When SiH₂Cl adsorbed on Si-terminated CoSi₂(111) precovered with 9.0 Cl per nm² (surface cell area 1.12 nm²) is calculated with rev-vdW-DF2 (remark: may include a further rebuilding of the surface), the shortest Si–Co bond length between adsorbate and surface is 2.37 Å, the minimum Si-Si bond length between adsorbate and surface is 2.92 Å, the longest Si–H bond in the adsorbed species is 1.50 Å and the d_Si–Cl of the adsorbed species is 2.11 Å.